Simulation summary

Task: estimate the mBEEF result for Co$_{5}$Cr (space group P4/mmm, No. 123).
Answer: density of states N(E) averaged over approximately E$_{F}$ ± 0.2 eV 0.679 states/eV per atom, spin polarization around the Fermi energy -22.61 % and largest atomic spin magnetic moment 1.817 Bohr magnetons